First-principles data

When cubic ordered Si0.5Sn0.5 [Pm-3m, no. 221] is calculated with MACE-MPA-0 (machine-learned potential), the energy relative to the P-3m1 structure is 313.3 meV/atom.

We ran DFT (PBE) on tetragonal ordered CdSe0.5Te0.5 [P-4m2, no. 115] and found that its energy relative to the P-3m1 structure is -108.8 meV/atom.

When tetragonal LiSbS2 [P4/mmm, no. 123] is calculated with rSCAN (remark: doubtful: it includes the strain energy of another functional's geometry), the energy relative to the P-3m1 structure is -22.00 meV/atom.